the reaction Ru(acac)2(CO)2(g) + 5 O2(g) → Ru(s) + 4 CO2(g) + 8 CO(g) + 7 H2(g), acac: acetylacetonate | r2SCAN+rVV10//rev-vdW-DF2 (remark: this method missed its lab check, putting depositions too far uphill) | reaction energy (electronic) -7.18 eV | Δ_rG at 200 °C, p_i = 1 bar for every gas -17.51 eV | Δ_rG at 300 °C, p_i = 1 bar for every gas -19.29 eV | Δ_rG at 400 °C, p_i = 1 bar for every gas -21.08 eV